Calculated properties

Li6ReO6 [P-1] | r2SCAN | magnetic polarization J: 0.096 T
CuMgMn4O8 [P1, triclinic] | r²SCAN+U | bulk modulus B$_0$: 157 GPa
LiKCsH$_3$ [P2$_1$/m] | r2SCAN | formation energy per atom: -0.3 eV per atom
Sr2AgSn8 [P4/mmm] | r2SCAN | average Bader volume per Sr atom: 19.1 Å^3 | average Bader volume per Ag atom: 20.7 Å^3 | average Bader volume per Sn atom: 31.1 Å^3
MnWV$_2$ [F$\bar{4}$3m] | r2SCAN | magnetic moment at the W site: -0.32 μ_B | magnetic moment at the Mn site: 1.48 μ_B
CuMnY$_2$C [P4/mmm] | r2SCAN | Y 4d PDOS at E$_F$ (states/eV/Y atom): 0.52 | Mn 3d PDOS at E$_F$ (states/eV/Mn atom): 0.23 | Cu 3d PDOS at E$_F$ (states/eV/Cu atom): 0.070 | C 2p PDOS at E$_F$ (states/eV/C atom): 0.054
Sr2Pd3PtSb4 [P-4m2] | r2SCAN | wavelength of the dip in reflectivity: 420 nm | reflectance at the local minimum of the reflection spectrum: 30 %
Co$_6$Mn$_5$Ge [Immm] | r2SCAN | ω$_p$: 2.70 eV | rms electron group velocity at E$_F$: 2.42 ×10⁵ m/s | λ × ρ$_0$: 18.8 ×10⁻¹⁶ Ω m² | min. plasma freq.: 2.50 eV | highest plasma frequency ω$_p$ in any direction: 2.88 eV | best-axis ρλ: 17.5 ×10⁻¹⁶ Ω m²